Simulation summary

rhombohedral InMoO3 [R32, rhombohedral] by r²SCAN+U => density 6.91 g cm⁻³
orthorhombic LaTiAs2 [Pbcm, orthorhombic] by r²SCAN+rVV10 => enthalpy of formation -1.39 eV per atom
tetragonal CrBi3As [P4/nmm, tetragonal] by r²SCAN+rVV10 => enthalpy of formation 0.04 eV per atom
tetragonal Nb2MoO6 [P42/n, tetragonal] by DFT-r2SCAN => maximum local moment m_max 1.01 Bohr magnetons, saturation magnetization 0.00 T, energetic preference for ferromagnetism over the lowest-lying alternative ordering -36 meV per magnetic atom